{"compound": "Cl-substituted monolayer MoS2 with 2.9 S atoms per nm² replaced", "system": "1.40 nm² cell", "method": "r²SCAN+rVV10", "remark": "from a provisional projection", "Cl-Mo ICOHP (avg.), added Cl attached to 3 Mo [eV]": -1.98, "ICOBI-derived mean bond order of Cl–Mo bonds formed by added Cl having 3 Mo in the first coordination shell": 0.32}
{"compound": "initially clean Mo(110) after adsorption of 4.8 Cl atoms per nm²", "system": "0.84 nm² cell", "method": "r²SCAN+rVV10", "remark": "from a provisional projection", "Cl-Mo ICOHP (avg.), added Cl attached to 3 Mo [eV]": -2.03, "ICOBI-derived mean bond order of Cl–Mo bonds formed by added Cl having 3 Mo in the first coordination shell": 0.29}